Calculated properties

[optB88-vdW] B1 indium phosphide, tellurium on the phosphorus site (TeP), 1 out of 27 (remark: doubtful): density of states within about 0.4 eV of the Fermi energy = 0.424 states/eV per atom
[N12] ZnY2Sb4 in P-4m2: density of states within about 0.4 eV of the Fermi energy = 0.310 states/eV per atom
[HSE03] Ga9Ir2 in Pc, silicon on the gallium site (SiGa) (site 4 of 9), 1 out of 36: density of states within about 0.4 eV of the Fermi energy = 0.186 states/eV per atom
[HSE12s] Cu6Pt in R-3, neutral copper vacancy (VCu), 28 atoms per supercell: density of states within about 0.4 eV of the Fermi energy = 0.221 states/eV per atom
[WC] Bi₂Rb in Fd-3m, K substituting for Rb, 25% K substitution (remark: doubtful: the k-mesh, or the interpolation on it, may be too coarse): density of states within about 0.4 eV of the Fermi energy = 0.542 states/eV per atom
[DFT-LDA] CoV in Pm-3m: density of states within about 0.4 eV of the Fermi energy = 1.546 states/eV per atom, spin polarization near E_F = 24.56 %, largest local magnetic moment (spin contribution) = 1.114 μB
[GGA-PBEsol] Ir2Ca3B in C2/c, neutral calcium antisite on the iridium site (CaIr), 24 atoms per supercell: density of states within about 0.4 eV of the Fermi energy = 0.500 states/eV per atom
[GGA-PBEsol] SnPbMgS3 in P3m1: density of states within about 0.4 eV of the Fermi energy = 0.048 states/eV per atom
[GGA-PBEsol] SnCuPd2 in P4/mmm, neutral tin antisite on the copper site (SnCu), 32 atoms per supercell: density of states within about 0.4 eV of the Fermi energy = 0.442 states/eV per atom
[HSE06 hybrid DFT] Sn6Ru4Ca in I-42m, gallium on the tin site (GaSn) (site 1 of 2), 1 out of 18: density of states within about 0.4 eV of the Fermi energy = 0.456 states/eV per atom
[GAM] TiZr3N in R-3m, carbon on the nitrogen site (CN), 1 out of 7: density of states within about 0.4 eV of the Fermi energy = 1.007 states/eV per atom
[HSE06 hybrid DFT] Sr2RuRhO6 in R-3: density of states within about 0.4 eV of the Fermi energy = 0.002 states/eV per atom, largest local magnetic moment (spin contribution) = 1.737 μB
[mTASK] fluorite-type In2Pt, cadmium on the indium site (CdIn), 1 out of 16: density of states within about 0.4 eV of the Fermi energy = 0.364 states/eV per atom
[GGA-PBEsol] InTiHfN in P-3m1, neutral nitrogen vacancy (VN) (next to 6 Ti), 32 atoms per supercell: density of states within about 0.4 eV of the Fermi energy = 0.534 states/eV per atom
[GGA-PBEsol] Cr2Ti3Hf2N7 in R3m: density of states within about 0.4 eV of the Fermi energy = 0.358 states/eV per atom, spin polarization near E_F = -10.27 %, largest local magnetic moment (spin contribution) = 2.016 μB
[DFT-LDA] WGe2 in I4/mmm, Cu substituting for Ge, 1 in 18: density of states within about 0.4 eV of the Fermi energy = 0.327 states/eV per atom